Computed values

With DFT-r2SCAN, we obtain for the (230) surface of HgAl2SiAs4 (Pmn21) a surface energy of 0.57 J/m².
Calculations on Ag3Ge5P6 (I-43m) (temperature: 900, bands: hse06, carriers: holes, doping: 19) with AMSET without the carriers' screening of phonons (r2SCAN's bands fitted to HSE06's, with spin-orbit coupling) yield a share of polar phonons in the pure crystal's scattering of holes at 900 K of 79 %, a rate at which polar phonons scatter holes in the pure crystal at 900 K of 44.8 per ps and a Seebeck coefficient with 10¹⁹ holes per cm³ at 900 K by AMSET of 495 μV/K.
Calculations on NaGe3N4 (Aea2) with r2SCAN+rVV10 yield a volume of 12.6 Å³ per atom.
With isotropic Eliashberg theory in r2SCAN, we obtain for CuScTiBSe2 (P3m1) (spin-orbit: if heavy) a superconducting temperature by isotropic Eliashberg theory in r2SCAN, with any correction for spin-orbit coupling of 0.1 K.
Calculations on TiV2O3 (P-3m1) with DFT-r2SCAN yield a formation energy of -2.30 eV per atom.
Calculations on Cs2HfWB2O9 (C222_1) with DFT-r2SCAN yield a bulk modulus of 40 GPa.
Calculations on CsNdW2O8 (C2/c) with DFT-HSE06 (remark: 4f levels left out) yield a calculated band gap of 5.20 eV.
With HSE06 with independent particles, we obtain for CuAl2AsSe2 (I-4m2) an electronic permittivity by independent particles on HSE06's bands of 6.55 and an absorption coefficient at 248 nm on HSE06's bands of 79.28 per μm.
Calculations on LiInSeS (R3m) with r2SCAN+rVV10 yield a density of 4.85 g/cm³, an energy above competing phases of 34 meV/atom and a cohesive energy of 3.55 eV/atom.
Calculations on Na6LiSc14As7S14(11-26) surface (R-3) with DFT-r2SCAN yield a surface energy of 0.70 J/m².
Calculations on Pd5Au2O8 (P4_12_12) with DFT-PBEsol yield a bulk modulus of 133 GPa.
Calculations on SrHgO2 (R-3m) with DFT-HSE06 yield a calculated least direct gap of 4.20 eV.
With DFT-r2SCAN, we obtain for Fe5TiO8 (R-3m) a formation energy of -1.90 eV per atom.
Calculations on Pa4Ru7As6 (Im-3m) with DFT-r2SCAN yield a shear modulus of 88 GPa and a Young's modulus of 229 GPa.
With r2SCAN+rVV10, we obtain for AlSi8As (Pmn2_1) a bulk modulus of 93 GPa.
Calculations on BaPdP2O7 (Pnma) with r2SCAN+rVV10 yield a density of 4.49 g/cm³, an energy above competing phases of -15 meV/atom and a cohesive energy of 5.47 eV/atom.
With B3LYP, of the electrons alone, at long wavelengths, we obtain for Hg3SnO2F6 (R-3m) a birefringence of 0.351 and a refractive index of 1.773.
Calculations on SrCuO2 (Cmcm) (temperature: 300) with Boltzmann equation in PET-OMat, on a structure that the potential relaxed and DFT didn't yield a mean lattice thermal conductivity at 300 K by the Boltzmann equation in a learned potential of 4.82 W/(m K), a lattice thermal conductivity in its best direction at 300 K by the Boltzmann equation in a learned potential of 6.54 W/(m K), a lattice thermal conductivity in its worst direction at 300 K by the Boltzmann equation in a learned potential of 3.03 W/(m K), a ratio of the best direction's lattice thermal conductivity to the worst's at 300 K by the Boltzmann equation in a learned potential of 2.16, a mean lattice thermal conductivity with one isotope of each element at 300 K by the Boltzmann equation in a learned potential of 4.84 W/(m K) and a mean width of the phonons, as a share of their frequency, at 300 K by the Boltzmann equation in a learned potential of 3.55 %.
Calculations on ReCuAl2 (I-4m2) with DFT-r2SCAN yield a calculated band gap of 0.00 eV.
Calculations on AgPbF3 (Pnma) with HSE06 with spin-orbit coupling yield an excess of the least direct gap over the band gap by HSE06 with spin-orbit coupling of 0.00 eV and a narrowing of HSE06's band gap by spin-orbit coupling of 0.18 eV.
Calculations on RbBaSr3MgSbTe4 (P4/nmm) (temperature: 300) with Boltzmann equation in r2SCAN yield a mean lattice thermal conductivity at 300 K by the Boltzmann equation in r2SCAN of 3.03 W/(m K), a lattice thermal conductivity in r2SCAN at 300 K in the worst direction of 1.07 W/(m K), a ratio of the lattice thermal conductivity in r2SCAN at 300 K in the best direction to that in the worst of 3.8, a mean width of the phonons, as a share of their frequency, in r2SCAN at 300 K of 1.6 % and a share of the lattice thermal conductivity that is tunnelling between modes at 300 K by the Boltzmann equation in r2SCAN of 6.37 %.
Calculations on Sr2OCl2 (Ibam) with DFT-r2SCAN yield a calculated band gap of 4.11 eV.
Calculations on Be2SnGeP4 (Pmn2_1) with DFT-HSE06 yield a calculated band gap of 1.11 eV.
Calculations on KLi2Ba4Fe2H15 (P-3m1) with DFT-r2SCAN yield a formation energy of -0.46 eV per atom.